Simulation summary

formula  space group  functional  result
Ti4SnC3  P63/mmc  r²SCAN  minimum over directions of the r2SCAN phonon-limited resistivity ρ at 300 K 18.19 μΩ cm; ratio of the largest to the smallest principal resistivity calculated with r2SCAN 1.75; phonon-limited resistivity at 77 K from the Ziman formula (r2SCAN) 1.42 μΩ cm; r2SCAN relative temperature coefficient of the electron-phonon resistivity, d(ln ρ)/dT, at 300 K 0.468 % per K; Drude relaxation time at 300 K (r2SCAN) 18.7 fs; unscreened plasma frequency ω_p from the r²SCAN functional 3.51 eV
B4NbZr  P6/mmm, #191  r²SCAN  minimum over directions of the r2SCAN phonon-limited resistivity ρ at 300 K 6.17 μΩ cm; ratio of the largest to the smallest principal resistivity calculated with r2SCAN 1.26; phonon-limited resistivity at 77 K from the Ziman formula (r2SCAN) 0.41 μΩ cm; r2SCAN relative temperature coefficient of the electron-phonon resistivity, d(ln ρ)/dT, at 300 K 0.491 % per K; Drude relaxation time at 300 K (r2SCAN) 15.0 fs; unscreened plasma frequency ω_p from the r²SCAN functional 7.01 eV
Au5CdSi  P4/mmm  r²SCAN  minimum over directions of the r2SCAN phonon-limited resistivity ρ at 300 K 11.05 μΩ cm; ratio of the largest to the smallest principal resistivity calculated with r2SCAN 1.01; phonon-limited resistivity at 77 K from the Ziman formula (r2SCAN) 2.41 μΩ cm; r2SCAN relative temperature coefficient of the electron-phonon resistivity, d(ln ρ)/dT, at 300 K 0.345 % per K; Drude relaxation time at 300 K (r2SCAN) 8.0 fs; unscreened plasma frequency ω_p from the r²SCAN functional 7.44 eV
rock salt titanium carbide  Fm-3m, #225  r²SCAN  minimum over directions of the r2SCAN phonon-limited resistivity ρ at 300 K 11.70 μΩ cm; ratio of the largest to the smallest principal resistivity calculated with r2SCAN 1.00; phonon-limited resistivity at 77 K from the Ziman formula (r2SCAN) 0.40 μΩ cm; r2SCAN relative temperature coefficient of the electron-phonon resistivity, d(ln ρ)/dT, at 300 K 0.557 % per K; Drude relaxation time at 300 K (r2SCAN) 28.7 fs; unscreened plasma frequency ω_p from the r²SCAN functional 3.82 eV
HgK  P-1, #2  r²SCAN  minimum over directions of the r2SCAN phonon-limited resistivity ρ at 300 K 30.87 μΩ cm; ratio of the largest to the smallest principal resistivity calculated with r2SCAN 2.38; phonon-limited resistivity at 77 K from the Ziman formula (r2SCAN) 10.89 μΩ cm; r2SCAN relative temperature coefficient of the electron-phonon resistivity, d(ln ρ)/dT, at 300 K 0.336 % per K; Drude relaxation time at 300 K (r2SCAN) 17.0 fs; unscreened plasma frequency ω_p from the r²SCAN functional 2.54 eV
Al6Cu3Lu2Zn8  R-3m, #166  r²SCAN  minimum over directions of the r2SCAN phonon-limited resistivity ρ at 300 K 11.42 μΩ cm; ratio of the largest to the smallest principal resistivity calculated with r2SCAN 1.48; phonon-limited resistivity at 77 K from the Ziman formula (r2SCAN) 2.29 μΩ cm; r2SCAN relative temperature coefficient of the electron-phonon resistivity, d(ln ρ)/dT, at 300 K 0.368 % per K; Drude relaxation time at 300 K 21.9 fs; unscreened plasma frequency ω_p from the r²SCAN functional 3.92 eV
B2GeMo5  I4/mcm, #140  r²SCAN  minimum over directions of the r2SCAN phonon-limited resistivity ρ at 300 K 37.27 μΩ cm; ratio of the largest to the smallest principal resistivity calculated with r2SCAN 1.13; phonon-limited resistivity at 77 K from the Ziman formula (r2SCAN) 5.40 μΩ cm; r2SCAN relative temperature coefficient of the electron-phonon resistivity, d(ln ρ)/dT, at 300 K 0.379 % per K; Drude relaxation time at 300 K (r2SCAN) 5.2 fs; unscreened plasma frequency ω_p from the r²SCAN functional 4.84 eV
As2Co2Cs  I4/mmm, #139  r²SCAN  minimum over directions of the r2SCAN phonon-limited resistivity ρ at 300 K 15.31 μΩ cm; ratio of the largest to the smallest principal resistivity calculated with r2SCAN 10.53; phonon-limited resistivity at 77 K from the Ziman formula (r2SCAN) 3.31 μΩ cm; r2SCAN relative temperature coefficient of the electron-phonon resistivity, d(ln ρ)/dT, at 300 K 0.366 % per K; Drude relaxation time at 300 K 24.4 fs; unscreened plasma frequency ω_p from the r²SCAN functional 3.02 eV
CNTi2  I41/amd, #141  r²SCAN  minimum over directions of the r2SCAN phonon-limited resistivity ρ at 300 K 12.63 μΩ cm; ratio of the largest to the smallest principal resistivity calculated with r2SCAN 1.70; phonon-limited resistivity at 77 K from the Ziman formula (r2SCAN) 0.68 μΩ cm; r2SCAN relative temperature coefficient of the electron-phonon resistivity, d(ln ρ)/dT, at 300 K 0.502 % per K; Drude relaxation time at 300 K (r2SCAN) 10.7 fs; unscreened plasma frequency ω_p from the r²SCAN functional 5.58 eV
InNSc2  P63/mmc, #194  r²SCAN  minimum over directions of the r2SCAN phonon-limited resistivity ρ at 300 K 16.12 μΩ cm; ratio of the largest to the smallest principal resistivity calculated with r2SCAN 4.93; phonon-limited resistivity at 77 K from the Ziman formula (r2SCAN) 2.87 μΩ cm; r2SCAN relative temperature coefficient of the electron-phonon resistivity, d(ln ρ)/dT, at 300 K 0.395 % per K; Drude relaxation time at 300 K (r2SCAN) 11.9 fs; unscreened plasma frequency ω_p from the r²SCAN functional 4.33 eV
AlBe4Pt  R-3m, #166  r²SCAN  minimum over directions of the r2SCAN phonon-limited resistivity ρ at 300 K 10.55 μΩ cm
Al3Cu2Pr  P6/mmm, #191  r²SCAN  minimum over directions of the r2SCAN phonon-limited resistivity ρ at 300 K 18.10 μΩ cm; ratio of the largest to the smallest principal resistivity calculated with r2SCAN 1.03; phonon-limited resistivity at 77 K from the Ziman formula (r2SCAN) 3.03 μΩ cm; r2SCAN relative temperature coefficient of the electron-phonon resistivity, d(ln ρ)/dT, at 300 K 0.365 % per K; Drude relaxation time at 300 K 14.6 fs; unscreened plasma frequency ω_p from the r²SCAN functional 4.28 eV
Ag2Pd5Sm  I4/mmm, #139  r²SCAN  minimum over directions of the r2SCAN phonon-limited resistivity ρ at 300 K 9.17 μΩ cm; ratio of the largest to the smallest principal resistivity calculated with r2SCAN 1.07; phonon-limited resistivity at 77 K from the Ziman formula (r2SCAN) 1.79 μΩ cm; r2SCAN relative temperature coefficient of the electron-phonon resistivity, d(ln ρ)/dT, at 300 K 0.349 % per K; Drude relaxation time at 300 K (r2SCAN) 34.9 fs; unscreened plasma frequency ω_p from the r²SCAN functional 3.86 eV
Ge3Hf3Ni  C2/m, #12  r²SCAN  minimum over directions of the r2SCAN phonon-limited resistivity ρ at 300 K 61.90 μΩ cm
N7Y6Zr  R-3, #148  r²SCAN  minimum over directions of the r2SCAN phonon-limited resistivity ρ at 300 K 20.64 μΩ cm; ratio of the largest to the smallest principal resistivity calculated with r2SCAN 1.29; phonon-limited resistivity at 77 K from the Ziman formula (r2SCAN) 1.10 μΩ cm; r2SCAN relative temperature coefficient of the electron-phonon resistivity, d(ln ρ)/dT, at 300 K 0.482 % per K; Drude relaxation time at 300 K (r2SCAN) 18.4 fs; unscreened plasma frequency ω_p from the r²SCAN functional 3.45 eV
CN2Ti3  C2/c, #15  r²SCAN  minimum over directions of the r2SCAN phonon-limited resistivity ρ at 300 K 12.66 μΩ cm